{"formula": "Ruddlesden-Popper Zr2Ba3S7", "sg": "I4/mmm", "xc": "r2SCAN meta-GGA", "ε_inf": 7.08}
{"formula": "Be7SiN6", "sg": "Cm", "xc": "r2SCAN meta-GGA", "ε_inf": 4.40, "minimum optical vibrational frequency [1/cm]": 158, "top of the phonon spectrum at Γ with the LO–TO correction applied [1/cm]": 1129, "negative-permittivity bandwidth in the 770–1250 cm⁻¹ range [1/cm]": 125}
{"formula": "lithium perchlorate", "sg": "Pna2_1", "xc": "r2SCAN meta-GGA", "ε_inf": 2.28, "minimum optical vibrational frequency [1/cm]": 68, "top of the phonon spectrum at Γ with the LO–TO correction applied [1/cm]": 1219, "inverse effective dielectric constant (1/ε∞ − 1/ε_0)": 0.280}
{"formula": "MgAlSiN3", "sg": "Cc", "xc": "r2SCAN meta-GGA", "ε_inf": 4.12, "frequency of the softest optical mode at the Brillouin-zone center [1/cm]": 246, "top of the phonon spectrum at Γ with the LO–TO correction applied [1/cm]": 1042, "mean wavenumber of the polar vibrational modes [1/cm]": 496}
{"formula": "BiSBr", "sg": "C2/m", "xc": "r2SCAN meta-GGA", "ε_inf": 7.16}
{"formula": "rubidium metaborate", "sg": "Fd-3m", "xc": "r2SCAN meta-GGA", "ε_inf": 3.19, "minimum optical vibrational frequency [1/cm]": 172, "top of the phonon spectrum at Γ with the LO–TO correction applied [1/cm]": 985, "negative-permittivity bandwidth in the 770–1250 cm⁻¹ range [1/cm]": 111}
{"formula": "barium aluminate", "sg": "I-4", "xc": "r2SCAN meta-GGA", "ε_inf": 2.73, "frequency of the softest optical mode at the Brillouin-zone center [1/cm]": 103, "top of the phonon spectrum at Γ with the LO–TO correction applied [1/cm]": 951}
{"formula": "TlSbO2", "sg": "C2/c", "xc": "r2SCAN meta-GGA", "ε_inf": 5.33}